crystal; space group; theory; hole mass (along c) [m_e]; hole mass (along b) [m_e]; hole mass (along a) [m_e]
Tl2AlF5; Cmcm; r2SCAN meta-GGA; 0.50; 2.5; 2.5